Simulation summary

* Sc$_{2}$RuZn$_{4}$ intermetallic (P4/nmm): DFT (LDA) density of states within about 0.4 eV of the Fermi energy 0.309 states/eV per atom